[r2SCAN] amorphous phase of In-Ga-Zn-O with 5:1:6 cation stoichiometry, O vacancy (charge +1; the missing O was bonded to 1 In, 1 Ga and 1 Zn; nearest metals Ga at 1.8 Å, Zn at 2.1 Å, In at 2.4 Å, Zn at 3.3 Å and Zn at 3.8 Å) (remark: not checked against measurements; a learned potential made the glass; it may ionize in a larger cell; this form is never the stable one in HSE06): second-moment width √M2 of the full In, Ga and H ESR hyperfine envelope = 92.3 mT, root-mean-square width of the entire electron spin resonance spectrum arising from indium, gallium and hydrogen hyperfine interactions (neglecting the nucleus that broadens it most) = 10.8 mT, spin participation number divided by the number of atoms in the cell (N ≈ 160) = 0.039
[optB86b-vdW] parallel MoSe₂ bilayer at 50% of the in-plane displacement from AbA BcB to AbA CaC, at -2% biaxial strain, sites lettered from the bottom, anions in capitals (remark: not checked against measurements; sensitive to the choice of valence shells): total energy minus that of the AbA BcB stacking sequence = 15.16 meV per unit cell, interlayer spacing d (between the facing atomic planes) = 3.323 Å